Task: estimate the PW91 result for VMoN$_{2}$(10-10) in #164 (9.7 Å film).
Answer: work function φ 4.39 eV

Q: What does DFT-LDA give for Mn$_{2}$FeNi in #99 (remark: doubtful)?
A: The density of electronic states g(E) within roughly 0.2 eV on either side of the Fermi level is 1.371 states/eV per atom, the mean Fermi velocity ⟨v$_{F}$⟩ is 2.569 10⁵ m/s, the spin polarization near the Fermi level is 13.76 % and the largest local spin magnetic moment μ$_{spin}$ is 1.510 μB.

Task: estimate the DFT (PBE) result for ordered Hf$_{0.5}$Ti$_{0.5}$O$_{2}$(110) in #12 (10.9 Å film) (remark: doubtful: it includes the strain energy of another functional's geometry).
Answer: γ$_{surf}$ 0.58 J m-2

Task: estimate the DFT (PBE) result for neutral Ag on the Cr site (site 2 of 2) in AgInCr$_{2}$O$_{8}$ in #82 (24-atom cell) (remark: doubtful).
Answer: average outward displacement of the defect's nearest neighbors 0.337 Å and greatest distance moved by any host atom 0.593 Å

Task: estimate the DFT (PBEsol) result for CoAl(11-20) in #187 (5.4 Å film).
Answer: γ$_{surf}$ 2.21 J m-2

Q: What does PBE+D3(BJ) give for a sheet of 2H-TaS$_{2}$ in #194 (4 layers)?
A: The average nearest-neighbor distance ⟨d$_{NN}$⟩ is 2.467 Å, the height difference Δz between the highest and lowest atoms is 20.75 Å and the average layer-to-layer distance is 5.868 Å.

Q: What does DFT (PBEsol) give for the (10-10) surface of δ-Ni2Al3 in P-3m1 (3.5 Å film) (remark: doubtful: it includes the strain energy of another functional's geometry)?
A: The γ$_{surf}$ is 2.37 J m-2.

Experimentally, Bi2Te3 (R-3m) has a smallest direct gap of 0.18 eV.
Task: estimate the GLLB-SC result for Bi$_{2}$Te$_{3}$ in #166.
Answer: calculated E$_{g}$^dir 0.613 eV

Task: estimate the DFT (PBEsol) result for CoAg(11-20) in #187 (8.0 Å film).
Answer: density of electronic states g(E) within roughly 0.2 eV on either side of the Fermi level 1.064 states/eV per atom, spin polarization near the Fermi level -67.49 % and largest local spin magnetic moment μ$_{spin}$ 1.776 μB

Q: What does DFT-LDA give for ordered Cs$_{0.5}$K$_{0.5}$HF$_{2}$ in #97?
A: The harmonic mean of the directional hole effective masses is 2.204 mₑ and the highest Γ-point phonon frequency of the simulation cell is 1744 cm-1.

Q: What does DFT (PBE) give for LuN(001) in #225 (11.8 Å film)?
A: The IP is 3.31 eV.

Task: estimate the DFT-LDA result for TiAu$_{2}$ in #139.
Answer: density of electronic states g(E) within roughly 0.2 eV on either side of the Fermi level 0.710 states/eV per atom, mean Fermi velocity ⟨v$_{F}$⟩ 1.616 10⁵ m/s and largest local spin magnetic moment μ$_{spin}$ 0.000 μB